DFT results

[r²SCAN+rVV10] SrF2 surface with (111) orientation, reaction Sr* + 2 F* + 2 Hacnac(g) → Sr vacancy + Sr(acnac)2(g) + 2 HF(g) (acnac = 4-iminopent-2-en-2-olate) at a top Sr atom (originally bonded to 7 F), A = 1.29 nm² per surface cell (remark: this method missed its lab check on which materials etch): overall reaction energy per atom removed = 6.74 eV
[DFT-r2SCAN] amorphous GaZnO_x (Ga/Zn = 2/1), O atom (bonded to 3 Ga; 2.84 Å from the defect) at an O vacancy holding one H (charge -1; as H on metal; the missing O was bonded to 2 Ga and 1 Zn; nearest metals Ga at 1.4 Å, Zn at 1.8 Å, Ga at 2.2 Å, Ga at 3.1 Å and Ga at 3.2 Å) (remark: not checked against measurements; a learned potential made the glass; metals trap two of the electrons; without the cell's charged background, about 0.2 eV higher per unit of positive charge; with the core hole its sign may differ): initial-state O 1s core-level binding energy shift relative to the O average in the defect-free film = 0.78 eV, O 1s binding energy shift without final-state effects, relative to the same atom in the absence of the defect = 0.06 eV
[optB86b-vdW on r²SCAN geometries] WC (space group P-6m2), dissolved Au, rich limits set by the pure elements or spontaneous vacancies, ignoring other compounds (remark: the same calculation in r2SCAN missed its lab check; this route is in doubt): activation energy for C-vacancy-mediated diffusion at equilibrium under W-rich conditions, referenced to the most stable site = 8.91 eV, activation energy for C-vacancy-mediated diffusion at equilibrium under C-rich conditions, referenced to the most stable site = 10.38 eV
[DFT-r2SCAN] AlP (F-43m) with Ge replacing 1.56% of the Al atoms (3.8×10²⁰ cm⁻³), neutral dopants in a periodic supercell, undoped r2SCAN lattice parameters (remark: not checked against measurements): mean linear strain ε_lin if the fixed-cell constraint were released = -0.016 %, doping-induced linear strain coefficient β (ε = βN) = -0.41 Å^3, computed lattice-strain component of ΔEg upon doping = -0.001 eV
[DFT-r2SCAN] MgZnO2 in space group Pmc2₁ with 3.12% Ga substitution on the Mg sublattice, 6.6×10²⁰ cm⁻³, ordered alloy, periodic array of neutral dopants, at the undoped r2SCAN lattice, site symmetry m (remark: not checked against measurements): mean nearest-neighbour distance of gallium = 1.878 angstrom, smallest interatomic separation between Ga and its nearest neighbors (NN) = 1.874 angstrom, largest first-shell Ga–neighbor separation = 1.884 angstrom, Ga displacement from the substitutional site = 0.01 angstrom, average nearest-neighbor distance of the replaced atom in the undoped crystal = 1.964 angstrom
[DFT-r2SCAN] interstitial Fe impurity in carbon-doped silicon oxide (SiCOH) with 2 CH3 per 3 Si, charge 0 e, most stable site in each amorphous cell, cell-averaged (remark: this method missed its lab check; the glass is a bond-switching model): distance from Fe to its nearest neighbor = 1.62 angstrom
[r²SCAN molecular dynamics] gallium antimonide (space group No. 216), PKA on the Sb sublattice, struck atom bonded to 4 Ga, 144 atoms per cell, 0 K, momentum transfer along [1 0.08 0.09], 55° off the direction to a bonded atom, Ga lying 4.8 Å downrange at a lateral offset of 1.6 Å (remark: not checked against measurements; the atoms were still rearranging at a trajectory's end): threshold displacement energy for any permanent damage = 12.5 eV, displacement threshold Td for generating any Frenkel pair = 15.0 eV
[HSE06 on r²SCAN+rVV10 geometries] tetragonal (P42/nmc) Hf0.5Zr0.5O2 with N on 3.12% of the anion sites and compensating vacancies on 1.56% of the O sites, clamped to the polar phase's (111) plane at 0% biaxial strain, in its own lowest orientation, one quasi-random Hf16Zr16O61N2 cell (remark: the same calculation in r2SCAN+rVV10 missed its lab check): relative energy with respect to the ferroelectric Pca2_1 film = 32.3 meV per formula unit
[ωB97M-V/SMD//B3LYP-D4] the aqueous oxidation of the Si-Si bond of SiF3-SiF3 (a cluster model of silicon) by peracetic acid, 3 further explicit waters, etchant at 1 mol/L, multistep oxidation (remark: this method missed its lab check; in ωB97M-V/SMD it lies below a neighboring minimum, so is no barrier from that side): Gibbs free energy of TS3 (H transfer) relative to the separated reactants at 25 °C = -9.8 kJ mol⁻¹
[DFT-r2SCAN] ordered ZnSe0.25S0.75 (space group No. 215), point defect Na(i), ordered alloy: Q_Bader(Na), q = +1 = 0.81 e
[r²SCAN+rVV10] Al2SbAs (space group P-4m2), C on Al's site, an ordered alloy: d_min(C–As), q = +1 = 2.13 angstrom, C off-site displacement, q = +1 = 0.04 angstrom, d_min(C–As), q = 0 = 2.19 angstrom, C off-site displacement, q = 0 = 0.04 angstrom, d_min(C–As), q = -1 = 2.27 angstrom, C off-site displacement, q = -1 = 0.02 angstrom
[DFT-r2SCAN] amorphous InZnO_x (In/Zn = 1/3), Zn atom (bonded to 4 O; 3.69 Å from the defect) at an O vacancy holding one H (charge +1; as H on metal; the missing O was bonded to 4 Zn; nearest metals Zn at 1.9 Å, Zn at 2.0 Å, Zn at 2.0 Å, Zn at 3.0 Å and Zn at 3.5 Å) (remark: not checked against measurements; a learned potential made the glass; without the cell's charged background, about 0.2 eV higher per unit of positive charge; with the core hole its sign may differ): initial-state Zn 1s core-level binding energy shift relative to the Zn average in the defect-free film = 0.30 eV, Zn 1s binding energy shift without final-state effects, relative to the same atom in the absence of the defect = 0.28 eV
[DFT-r2SCAN] Cu (space group Fm-3m), Co-H pair (Co on Cu's site and interstitial H), 108-site supercell, 1.82 Å apart, sharing 4 host neighbours, H beside 5 Cu (remark: not checked against measurements; a lower filling of the d orbitals may be missing): binding energy Eb (positive values indicate an attractive interaction) = 0.092 eV
[HISS] monoclinic gallium(III) oxide, nearest-neighbor N(O)–V(O) pair, 3-fold Ga-coordinated O site (mean distance 1.91 Å) and 4-fold Ga-coordinated O site (mean distance 2.01 Å), total magnetic moment 0 μB for q = +1 and 1 μB for q = 0, metastable configuration for q = +1 (remark: one charge is never the lowest (negative U); one vibration describes it poorly; such values missed their lab check): Huang–Rhys factor in charge state +1, starting from the geometry of charge state 0 = 110, energy of the effective phonon mode at charge +1, 1D configuration coordinate for the +1/0 transition = 16 meV, energy of the effective phonon mode at charge 0, 1D configuration coordinate for the +1/0 transition = 24 meV
[DFT-HSE06] In on Hf's site near the interface of amorphous HfO2 on amorphous InGaZn4O7, 2.6 Å into the amorphous HfO2 from interface 1, at a site bonded to 7 O, Fermi level at the VBM of amorphous InGaZn4O7, against tetragonal In and hcp Hf (remark: one site in one model; includes a wider rearrangement of the stack; a hybrid's energy for a metal is a doubtful reference; not checked against measurements): formation energy, charge state -1 = 9.08 eV
[harmonic transition-state theory on rev-vdW-DF2] splitting of Ir(CH2CHCH2)3* into co-products Ir(CH2CHCH2)2* and CH2CHCH2* on the (100) face of iridium (remark: this method missed its lab check on barriers): log10 of the forward rate constant in s⁻¹ at 200 °C = 6.7, log10 of the forward rate constant in s⁻¹ at 300 °C = 7.8, log10 of the forward rate constant in s⁻¹ at 400 °C = 8.6, log10 kb (s⁻¹ per site, unit coverages) at 300 °C = -28.7, log10 γ at 300 °C, γ = reaction probability per gas-surface collision = 0.0